Simulation summary

According to rev-vdW-DF2, Ga2LiSn (space group No. 225) (on the lattice of LiAg2Sn) (remark: doubtful) has a density of states within about 0.2 eV of the Fermi level of 0.494 states/eV per atom and a mean Fermi velocity of 8.991 10⁵ m/s.
At the r2SCAN meta-GGA level, Al5NbTaTi (space group No. 123) (remark: doubtful) shows a density of states within about 0.2 eV of the Fermi level of 0.317 states/eV per atom.